Simulation summary

1. TmMgInBr₆ in P-31c: HSE (remark: 4f levels left out) computed Eg 3.87 eV
2. Ca₄ZrTi₃Si₄O₂₀ in P-1: r2SCAN shifted to the HSE06 gap refractive index n at 25° from [100] (λ = 589 nm) 1.89, refractive index (589 nm, 14° from c) 1.91, n(589 nm) at 7° from the b axis 2.05
3. Na₁₇Ba₁₄CaN₆ in P-1: r²SCAN shear modulus G 3.9 GPa, Young modulus 10.1 GPa, Poisson coefficient 0.31, density 2.58 g/cc, hydrostatic bulk modulus 8.7 GPa, universal elastic anisotropy index 0.74
4. Pu₃ICl₇ in P3m1: r2SCAN+rVV10 E_form -2.25 eV/atom